Q: What does HSE06 give for skutterudite Ru4LaAs12?
A: The N(E) within ~0.4 eV of E_F is 0.233 states/eV per atom.

Task: estimate the MS1 result for a phosphorus dopant on a nitrogen site (PN) in ZnTi3N in Cmcm (site fraction 1/6).
Answer: N(E) within ~0.4 eV of E_F 0.649 states/eV per atom

Task: estimate the OFR2 result for neutral antisite aluminum on the nickel sublattice (AlNi) (next to 8 Al) in Al5CuNi3Ir in P4mm (cell size N_atoms = 40).
Answer: N(E) within ~0.4 eV of E_F 0.287 states/eV per atom

Task: estimate the r²SCAN result for Sb substituting for Si in La4SiAs2Se in P2/m (1 in 4) (remark: doubtful: the average over energy may be far from the value at the Fermi level itself, and can even change the other way).
Answer: N(E) within ~0.4 eV of E_F 0.211 states/eV per atom

Task: estimate the r2SCAN+rVV10 result for Ni2YGeP in I4mm.
Answer: N(E) within ~0.4 eV of E_F 0.488 states/eV per atom

Q: What does r2SCAN+SOC give for Pd substituting for Au (next to 7 Ag, 3 Au and 2 Sn) in Au5Ag5Sn2 in C2/m (1 in 15)?
A: The N(E) within ~0.4 eV of E_F is 0.293 states/eV per atom.

Q: What does r²SCAN give for Al4NP2Sb in Pmm2?
A: The N(E) within ~0.4 eV of E_F is 0.079 states/eV per atom.

Q: What does r2SCAN+SOC give for Pt4Ti3ZrSi4 in Pm?
A: The N(E) within ~0.4 eV of E_F is 0.367 states/eV per atom.

Q: What does optB88-vdW give for Ta substituting for Zr in YZr2Ga9 in P4/mmm (1 in 4)?
A: The N(E) within ~0.4 eV of E_F is 0.389 states/eV per atom.

Q: What does MS-B86bl give for a niobium dopant on a tantalum site (NbTa) (site 2 of 3) in Ta3Li2N5 in C2/m (doped with 5.56% niobium)?
A: The N(E) within ~0.4 eV of E_F is 0.136 states/eV per atom.

Q: What does r2SCAN+SOC give for a tin dopant on an aluminum site (SnAl) (site 1 of 3) in Al10Cu4Ru in I4/mmm (site fraction 1/20)?
A: The N(E) within ~0.4 eV of E_F is 0.348 states/eV per atom.

Q: What does optB88-vdW give for Pt5S4Se5Te in P3m1?
A: The N(E) within ~0.4 eV of E_F is 0.263 states/eV per atom.